DFT results

According to PET-MAD-S 1.6 (machine-learned potential), ordered LuSe₀.₈S₀.₂ in I4/mmm, No. 139 (-3% biaxial strain parallel to (001)) has a volume per atom of 20.5 Å3/atom.
According to PBE0@PBE, a 2D sheet of Pt₃S₂Te₂Se₂ (in-plane ε_xx = ε_yy = +1%) has a calculated minimum direct band gap of 2.051 eV.
According to PET-OMat-S (machine-learned potential), SnMgPb₃Se₅ in R-3m, No. 166 (R-3m atomic arrangement with 0% mixed pairs) has a volume per atom of 27.7 Å3/atom.
At the Stillinger-Weber (force field) level, Zn₃Hg₄Te₇ in R3m, No. 160 (R3m atomic arrangement with 29% mixed pairs) shows a volume per atom of 31.3 Å3/atom.
At the AM05 level, CdMg₂BN₃ in P6₃/mmc, No. 194 shows an E_f of -0.63 eV per atom.
At the r²SCAN+D4 level, C₁₈H₄F₄N₄Se₄ in P-1, No. 2 shows a volume per atom of 12.8 Å3/atom.
At the DFT-PBEsol level, MoV₂NiO₆ in R3, No. 146 (remark: not the ground state) shows an average DOS within approximately ±0.2 eV of the Fermi level of 0.740 states/eV per atom, an electron spin polarization in an energy window around E_F of 23.08 % and a highest spin moment of any atom of 0.972 μ_B.
At the DFT (LDA) level, IrMnCaGe₂ in I-4m2, No. 119 shows a net magnetic moment μ of 0.49 Bohr magnetons per atom.
According to DFT-r2SCAN, Cu₂ZrSb in P6₃/mmc, No. 194 has a mass density of 8.234 g/cm^3, a mean nearest-neighbour distance of 2.602 Å, a unit-cell edge length a of 4.362 Å, a c of 8.325 Å and an average distance from the Cu site to its 11 nearest neighbors of 2.807 Å.
At the r²SCAN+D4 level, Li₁₂As₂BiP in Imm2, No. 44 (uniaxially strained by -1.2% along [010]) shows a calculated energy gap of 0.70 eV.
At the vdW-DF2 level, Pt₃Co₄Fe₃ in P3m1, No. 156 shows an E_f of 0.06 eV per atom.
According to SevenNet-l3i5 (machine-learned potential), CuAgGeS3 in Cm (remark: without LO-TO splitting) has a maximum zone-center phonon frequency (no LO-TO splitting) of 367 cm-1.
According to LAK, post-perovskite MgGeO₃ has a m_h* (harmonic average over directions) of 1.607 m_0.
At the AM05 level, AgP₃O₈ in C2/m, No. 12 shows a volume per atom of 12.8 Å3/atom.
According to DFT-HSE06, CdPt₂W in P4/mmm, No. 123 has a volume per atom of 16.1 Å3/atom.
According to TPSS, TaNb2CN2 in P-3m1 has a volume per atom of 11.0 Å3/atom.